Calculated properties

## ThTi2O6 (space group C2/m), +1% uniaxial strain along [001]
HSE03 results
calculated smallest direct gap: 4.691 eV